According to r2SCAN meta-GGA, a Sc substitutional on Hf paired with a C substitutional on O in ferroelectric orthorhombic HfO2 (charge +2, at a 3-fold site of O, C1 symmetry, local vibrational mode: the 2nd highest of 2, an asymmetric O-C-O stretch) (remark: its lab check passed, but had no case like this) has an ω_harm of 891 cm^-1 and a harmonic wavenumber ν̃ with the defect's carbon-12 atom replaced by carbon-13 of 871 cm^-1. At the HSE06 on r2SCAN geometries level, an O atom (bonded to 3 Ga; 2.94 Å from the defect) at interstitial H (charge -1; as a hydroxyl; nearest metals Zn at 2.2 Å, Zn at 2.4 Å, Ga at 2.5 Å, Ga at 3.0 Å and Ga at 3.0 Å) in amorphous Ga-Zn oxide (Ga:Zn = 1:1) (remark: such values missed their lab check; a learned potential made the glass; metals trap two of the electrons; includes a lasting rearrangement of the glass) shows a ¹⁷O QCC (C_Q) of 6.27 MHz. At the r2SCAN ΔSCF on r2SCAN+rVV10 geometries level, an O atom (bonded to 3 Ta of the surface; one of 3 alike) of reacted RuO4 (split into ORu (on Ta) and 3 × O (on Ta)) on clean Ta(110) (0.81 nm⁻² coverage) (remark: its lab check passed, but had no case like this; other products may be lower) shows an O 1s binding energy (referenced to the Fermi level, calibrated to one measured line) of 530.54 eV. At the DD-PBE0 on HSE06 geometries level, substitutional Sn paired with substitutional Se in Si (charge +1, spin 1/2, about C3v symmetry, nucleus: Si with 4 Si at 2.36 Å, 5.81 Å from the atom with the most spin, mean of 6 alike) (remark: probably depends on the cell's size) shows a spin density integrated over the atom's Voronoi cell of 0.007 electrons. At the DD-PBE0 on HSE06 geometries level, an Y substitutional on La paired with an Al substitutional on La in hexagonal La2O3 in P-3m1 (charge -1, spin 1/2, about Cs symmetry, nucleus: La with 7 O at 2.34 to 2.74 Å, 6.64 Å from the atom with the most spin, mean of 2 alike) shows a spin density integrated over the atom's Voronoi cell of 0.004 electrons. At the DD-PBE0 on HSE06 geometries level, a Mn substitutional on Ga paired with an As substitutional on N in Ga1 N1 (charge 0, spin 2, about C3v symmetry, nucleus: Mn with 3 N at 1.99 to 2.00 Å and 1 As at 2.31 Å, part of the defect and with the most spin) (remark: not checked against measurements) shows a nuclear quadrupole coupling constant of ⁵⁵Mn of 124 MHz. At the PBEsol on r2SCAN+rVV10 geometries level, an MFM capacitor at V = 0 (film: Pca21 Hf0.5Zr0.5O2 (001), both electrodes: IrO2 (100) with O termination) (8 cation planes thick, ordered alloy, rutile IrO2 strained to fit the film, abrupt single-domain model, polarization counted from cubic fluorite, with 1/2 O added and 1/2 H added for each outermost cation at its top interface, polarized away from the top interface) (remark: not checked against measurements) shows an out-of-plane electric field Ez inside the film (negative if antiparallel to P) of -11.4 MV/cm. According to r2SCAN+rVV10, a C atom (in C10H24N3W; bonded to 3 H and C; one of 6 alike) of the adsorbed product of the step W(NtBu)2(NMe2)2 → W(NtBu)2(NMe2)* + NMe2* on clean (100) surface of TiN (0.86 nm⁻² coverage) (remark: the product may have lower forms) has a C–H bond length of 1.09 Å, a d_C-C of 1.53 Å and a z coordinate relative to the highest non-hydrogen atom of the slab without adsorbate of 3.5 Å. According to ωB97X-D3(BJ), the gas-phase abstraction Ir(cod)Cp + OH → Ir(cyclo[CH2CH2CHCHCH2CHCHCH])Cp + H2O (cod: 1,5-cyclooctadiene) has a Hirshfeld stockholder charge on the first product's iridium atom of 0.19 e, a distance between the newly bonded O and H atoms in the second product of 0.96 Å, a Mayer bond order between the newly bonded O and H atoms in the second product of 1.00 and a Hirshfeld charge on O in the second product of -0.33 e. According to HSE06 hybrid DFT, Au on Ga's site in zinc-blende GaAs in F-43m (charge +1, spin 3/2, about C3v symmetry, nucleus: Ga with 4 As at 2.45 to 2.47 Å, 4.04 Å from the atom with the most spin, mean of 3 alike) (remark: the ground state is unsure) has a spin density integrated over the atom's Voronoi cell of 0.019 electrons, a net s-electron spin within the atom's projector augmented-wave sphere of -0.002 electrons, an atomic p spin population ρp (PAW sphere) of 0.009 electrons and an integrated d spin density inside the atomic PAW sphere of 0.009 electrons. At the r2SCAN+rVV10 level, the band of the bend of OH bonded to two Al (mixed with the rock of CH3 bonded to Al; the 2nd highest in wavenumber of 3 such; 2 modes per cell) at the reacting site after the step O-SiMe3* + Al2Me6 → O-Al2Me5* + SiMe4 (earlier: SiMe3(NMe2) binds at O-H and loses NMe2 as HNMe2) on hydroxylated α-Al2O3(0001) with a bridging OH density of 15.3 nm⁻² (in-plane cell area of 1.4 nm²) (remark: such values missed their lab check in r2SCAN+rVV10; the product may have lower forms; less sure, as it couples to atoms that were held) shows a lowest harmonic frequency in the band of 876 cm^-1, a highest harmonic normal-mode frequency within the band of 887 cm^-1, a harmonic IR band position for out-of-plane polarization of 886 cm^-1 and a harmonic wavenumber ν̃ probed by an in-plane electric field of 878 cm^-1. At the transition-state theory on r2SCAN on r2SCAN+rVV10 geometries level, one H2O molecule in amorphous As2Se3 (remark: not checked against measurements; a learned potential made the glass; uncertain by an order of magnitude or more; a real film may be far more permeable; in some cells one of the path's saddles is unconfirmed, so the barrier may be too low, or a lower path may be missing) shows a lg P at 200 °C (permeability P in mol/(m·s·Pa), dilute permeant, median over 5 cells) of -20.9 and a lg P at 400 °C (permeability P in mol/(m·s·Pa), dilute permeant, median over 5 cells) of -19.3. According to r2SCAN meta-GGA, an interstitial C atom in Al1 Ru1 in Pm-3m (CsCl structure, 108-atom host supercell) has a largest eigenvalue of the elastic dipole tensor of 18.6 eV. According to HSE06-D3(BJ)//r2SCAN+rVV10, the etch step (*O)3SiF + HCl(g) → (*O)2SiClF + *OH (HCl breaking the Si-O back bond) on (101) face of α-cristobalite SiO2 carrying 4.9 NH2 per nm² (simulation cell of 1.63 nm²) (remark: r2SCAN+rVV10 missed its lab check on barriers; the surface is metastable, as it has a lower form) has a ΔE‡ measured from the separated reactants of 1.10 eV and an Ea,rev of 0.41 eV. According to r2SCAN meta-GGA, an O atom (bonded to 1 In, 1 Ga and 2 Zn; 3.87 Å from the defect) at interstitial H (charge -1; as H on metal; nearest metals Ga at 1.7 Å, In at 1.9 Å, In at 2.3 Å, Zn at 3.2 Å and Ga at 3.5 Å) in amorphous In-Ga-Zn-O (In:Ga:Zn = 3:1:2) (remark: such values missed their lab check; a learned potential made the glass; usually not the lowest form at this charge) has a ¹⁷O QCC (C_Q) of 2.09 MHz and a quadrupole asymmetry parameter η of 0.63. At the r2SCAN meta-GGA level, an O atom (bonded to 2 Ga and 1 Zn; 3.12 Å from the defect) at interstitial H (charge -1; as a hydroxyl; nearest metals Ga at 2.4 Å, Ga at 2.5 Å, Ga at 2.6 Å, Ga at 2.6 Å and Ga at 2.9 Å) in amorphous Ga-Zn mixed oxide with a molar Ga-to-Zn ratio of 5:1 (remark: such values missed their lab check; a learned potential made the glass; metals trap two of the electrons; includes a lasting rearrangement of the glass) shows a ¹⁷O QCC (C_Q) of 5.32 MHz and a quadrupole asymmetry parameter η of 0.78. At the r2SCAN+rVV10//rev-vdW-DF2 level, cyclo[C(CHCH3)CHCHCHCH] on NiSi(010) with mixed Ni–Si termination (cell axes ordered b < a < c) (remark: the same calculation in rev-vdW-DF2 missed its lab check) shows an adsorption energy E_ads (negative = bound) of -3.67 eV and a ΔEf [CH4(g)/H2(g) reference] of 5.67 eV. According to B2GP-PLYP-D3(BJ)//ωB97X-D3(BJ), the gas-phase dissociative ionization e⁻ + Sc(NHMe)3 → Sc(NHMe)2⁺ + NHMe + 2 e⁻ (remark: not checked against measurements) has a thermochemical threshold at 0 K of 9.53 eV. At the harmonic transition-state theory on r2SCAN+rVV10//rev-vdW-DF2 level, the surface reaction Hf(CH3)_ads → Hf(CH2)_ads + H_ads on HfN(100), Hf/N termination (remark: the same calculation in rev-vdW-DF2 missed its lab check on barriers; the barrier may be too low, as DFT didn't follow the whole path) shows a base-10 logarithm of the forward reaction rate constant in s⁻¹ at 200 °C of 7.4, a base-10 logarithm of the forward reaction rate constant in s⁻¹ at 300 °C of 8.3, a base-10 logarithm of the forward reaction rate constant in s⁻¹ at 400 °C of 8.9 and a log₁₀(k_−1/s⁻¹), reverse step, per site with θ = 1 for each reacting adsorbate, T = 300 °C of 4.9. According to r2SCAN+rVV10, initially clean Ag(111) after adsorption of 13.9 S atoms per nm² (surface area of 0.86 nm² per cell) (remark: a rebuilt layer, which a real surface needn't reach; from a provisional projection) has an average ICOHP per intact Ag–Ag back bond before the surface is modified, for a lifted surface Ag that goes on to bind 2 added S of -0.60 eV and a mean ICOHP of unbroken backbonds to Ag after surface modification (lifted surface Ag bound to 2 of the added S atoms) of -0.42 eV. At the HSE06 on r2SCAN geometries level, an O atom (bonded to 4 In; 2.65 Å from the defect) at an O vacancy (charge 0; the missing O was bonded to 2 In and 2 Zn; nearest metals Zn at 1.5 Å, In at 1.9 Å, In at 2.3 Å, Zn at 2.3 Å and Zn at 3.5 Å) in amorphous In-Ga-Zn-O (In:Ga:Zn = 3:1:1) (remark: such values missed their lab check; a learned potential made the glass; it may ionize in a larger cell) shows a ¹⁷O QCC (C_Q) of 3.70 MHz. According to r2SCAN meta-GGA, ZrN in Fm-3m (under a constant hydrostatic pressure of 4 GPa, in tension along [111], other stresses relaxed, stress and strain counted from the hydrostatic state) has a stiffness of the softest long-wavelength acoustic mode at a tensile strain of 15% of 69.8 GPa and a stiffness of the softest long-wavelength acoustic mode at a tensile strain of 20% of 17.7 GPa. According to harmonic transition-state theory on optB88-vdW//rev-vdW-DF2, the surface reaction SiH3Cl* → SiH3* + Cl* over Si-terminated Mo3Si(110) with a preadsorbed Cl density of 8.9 per nm² (in-plane cell area 1.35 nm²) (remark: the same calculation in rev-vdW-DF2 missed its lab check on clean surfaces' barriers; the saddle has no imaginary mode on a rigid slab; the layer rearranges into a higher form than its reference, and a lower one may exist; DFT didn't follow the whole path) has a base-10 logarithm of the forward reaction rate constant in s⁻¹ at 200 °C of -21.1, a base-10 logarithm of the forward reaction rate constant in s⁻¹ at 300 °C of -15.7, a base-10 logarithm of the forward reaction rate constant in s⁻¹ at 400 °C of -11.9 and a log10 γ (reaction probability per gas-phase collision with the surface, no blocking by the layer, 300 °C) of -28.2. At the DFT (PBEsol) level, P_1 on Mg(0001) (remark: not checked against measurements) shows an adsorption energy relative to the free atom (negative = bound) of -4.131 eV. At the HSE06-D3(BJ)//r2SCAN+rVV10 level, the reaction InCH3(g) → InCH3* (adsorption of a growth species) on clean AlSb(110) surface (A = 1.61 nm² per surface cell) (remark: not checked against measurements) shows a reaction energy for adsorption (negative if exothermic) of -1.98 eV. At the DFT (PBEsol) level, a 2-atom Mg cluster on W(110), with half a layer of O in threefold hollows (2×1) (lowest form found, including any reaction with the surface) (remark: the same calculation in r2SCAN+rVV10 missed its lab check; it reacts with the surface, and a lower structure may well be missing) shows an average adatom–adatom binding energy per atom of the cluster, isolated-adatom reference (positive = attractive) of 0.13 eV, an E_form per atom (vs. bulk metal) of -0.25 eV and an energy released per atom on forming the adsorbed cluster from free gas-phase atoms (positive if exothermic) of 1.97 eV. According to LAK on r2SCAN geometries, InAs (F-43m) with Sc on 1.56% of the In sites (2.8×10²⁰ cm⁻³) (periodic array of neutral dopants, at the undoped r2SCAN+rVV10 lattice, no spin-orbit coupling) (remark: not checked against measurements) has a host-band free-carrier count per dopant of 0.00. At the HSE06 hybrid DFT level, a Zn substitutional on Al paired with a Ge substitutional on Al in Al1 N1 (charge +1, spin 1/2, about C1 symmetry, nucleus: N with 3 Al at 1.84 to 1.89 Å and 1 Zn at 1.96 Å, 3.29 Å from the atom with the most spin) shows an atomic p spin population ρp (PAW sphere) of 0.043 electrons. At the RPBE//rev-vdW-DF2 level, HCOO(ads) on Rh(211) with an initial EtCp coverage of 1.7 per nm² (in-plane cell area 1.78 nm²) (remark: the same calculation in rev-vdW-DF2 missed its lab check on clean surfaces) shows an E_f [H2O(g)/CH4(g)/H2(g) reference] of 1.31 eV. According to optB88-vdW//rev-vdW-DF2, the reaction SiH3Cl* → SiH2Cl* + H* on Si-terminated CoSi2(111) precovered with 3.6 CO per nm² (1.12 nm² cell) (remark: the same calculation in rev-vdW-DF2 missed its lab check on clean surfaces' barriers; DFT didn't follow the whole path; the clean surface's value is doubtful; it binds differently on the clean surface) has an ETS(covered) − ETS(clean), both relative to the gas phase of 0.42 eV. At the r2SCAN meta-GGA level, an In atom (bonded to 6 O; 3.94 Å from the defect) at an O vacancy holding one H (charge -1; as H on metal; the missing O was bonded to 4 In; nearest metals In at 2.0 Å, In at 2.2 Å, In at 2.3 Å, In at 2.4 Å and Zn at 3.3 Å) in amorphous In-Zn oxide (In:Zn = 5:1) (remark: not checked against measurements; a learned potential made the glass; it may ionize in a larger cell; metals trap two of the electrons, and in HSE06 such forms are almost never as stable as charge +1; without the cell's charged background, about 0.2 eV higher per unit of positive charge; with the core hole its sign may differ) shows an In 1s binding energy shift in the initial-state approximation, relative to the In mean in the pristine film of -0.41 eV and an initial-state In 1s core-level shift (CLS) from the same atom's binding energy in the pristine structure of 0.09 eV. According to r2SCAN on HSE06 geometries, an Y substitutional on Zr paired with a N substitutional on O in monoclinic ZrO2 in P21/c (charge +3, spin 1/2, on the O site with 3 Zr at a mean 2.09 Å, about C1 symmetry, nucleus: Zr with 7 O at 2.02 to 2.35 Å, 3.15 Å from the atom with the most spin) has a ⁹¹Zr nuclear quadrupole coupling constant (NQCC) of -37.5 MHz and a spin density integrated over the atom's Voronoi cell of 0.011 electrons.